First-principles data

Formula & Space group & System & Functional & Remark & Substitution energy [eV] \\
\hline
4H-Ag & P63/mmc & Zn substituting for Ag (site 2 of 2), 1 in 36 & HSE06 & doubtful & -0.29 \\
InSiTe3 & P-31m & Mg-on-In substitution, 1 in every 6 substituted & PBEsol+D3(BJ) & doubtful: it includes the strain energy of another functional's geometry & -0.68 \\
HgCr2Se4 & I41/amd & Al substituting for Hg, 1 in 4 & r²SCAN+rVV10 & doubtful: it includes the strain energy of another functional's geometry & -1.19 \\
chalcopyrite cadmium germanium arsenide & I-42d & Li-on-Cd substitution, 1 in every 8 substituted & r²SCAN & - & -0.04 \\
PuNiGa & P31m & Ta substituting for Pu, 1 in 9 & MACE-MPA-0 (machine-learned potential) & not the ground state & 0.83 \\
SrAg2Te2 & I4/mmm & As-on-Te substitution, 1 in every 18 substituted & r²SCAN & - & 1.28 \\
diiron silicide & P-3m1 & Be-on-Si substitution, 1 in every 12 substituted & PBEsol & - & 0.95 \\
HHgOF & P212121 & Zn-on-Hg substitution, 1 in every 8 substituted & r²SCAN+D3(BJ) & - & -2.56 \\
MgHf2C & R-3m & Si substituting for C, 1 in 13 & PBEsol & - & 2.62 \\
MgCd7SSe7 & P3m1 & Ga substituting for Cd (site 6 of 7), 1 in 21 & optPBE-vdW & doubtful: it includes the strain energy of another functional's geometry & 0.69 \\
B3N2P & C222 & S-on-N substitution (site 3 of 3), 1 in every 8 substituted & SevenNet-l3i5 (machine-learned potential) & doubtful: it relaxed to a cell whose proportions differ from the given one's by over 8% & 2.43 \\
CaFeNiSi2 & I-4m2 & Cr-on-Fe substitution, 1 in every 5 substituted & r²SCAN & - & 0.02 \\
BaPt2Zn4 & P42/mnm & Au substituting for Pt, 1 in 8 & PET-OMAD-S (machine-learned potential) & - & 0.46 \\
orthorhombic BeSiN2 & Pna21 & Mo substituting for Si, 1 in 8 & r²SCAN & - & 4.86 \\
BeHg3Te4 & Amm2 & Bi-on-Te substitution (next to 1 Be and 3 Hg), 1 in every 16 substituted & HSE06 & - & 1.61 \\
rhombohedral BaTiO3 & R3m & Mo substituting for Ti, 1 in 7 & LAK & doubtful: it includes the strain energy of another functional's geometry & 4.36 \\
Ca2AgAl7 & P4mm & Mg-on-Ag substitution, 1 in every 4 substituted & PET-OMat-S (machine-learned potential) & - & 0.95 \\
ZrWCoSi2 & I-4m2 & Mn substituting for W, 1 in 5 & PBEsol & - & -1.52 \\
ScZrRuFe & F-43m & Ta-on-Zr substitution, 1 in every 8 substituted & r²SCAN+SOC & doubtful & -0.28 \\
ordered LiBa0.5Ca0.5P & P-3m1 & Cs-on-Ba substitution, 1 in every 4 substituted & PBEsol & - & 2.44 \\
Ir2Co2PtAl5 & P-1 & Ga substituting for Al (next to 6 Al, 3 Co, 4 Ir and 1 Pt), 1 in 15 & PET-OMAD-S (machine-learned potential) & - & 0.83 \\
GeAsSe & - & Te-on-As substitution in a sheet, 1 in every 12 substituted & LDA & doubtful: it includes the strain energy of another functional's geometry & 0.52 \\
Rh2Si & Pnma & Sn-on-Si substitution, 1 in every 8 substituted & PBEsol & - & 1.77 \\
Mo6GaSi & Pm-3 & As substituting for Si, 1 in 4 & PBEsol & - & 0.94 \\